{"formula": "otherwise H-passivated Si(001)-(2×1) surface", "case": "band of the Ge-C stretch of CH3 bonded to Ge (mixed with the motion of the slab's own bonds; one mode per cell) at the reacting site after the step SiH3CH3(g) → SiH3* + CH3* (at the two atoms of one dimer (bare Ge and bare Ge)), 2.4 nm² supercell", "xc": "r2SCAN+rVV10", "remark": "the product may have lower forms", "harmonic wavenumber [cm-1]": 568, "harmonic wavenumber with D in place of H [cm-1]": 522}
{"formula": "amorphous SiO2 with 2.1 OSiMe3 and 2.1 OH per nm²", "case": "band of the rock of CH3 bonded to Si (mixed with the antisymmetric Si-C stretch of CH3 bonded to Si; the 2nd highest in wavenumber of 3 such; 6 modes per cell), 1.5 nm² cell", "xc": "r2SCAN+rVV10", "remark": "such values missed their lab check in r2SCAN+rVV10; one small patch, and a learned potential made the glass", "harmonic wavenumber (intensity-weighted mean) [cm-1]": 767, "harmonic wavenumber with D in place of H [cm-1]": 624}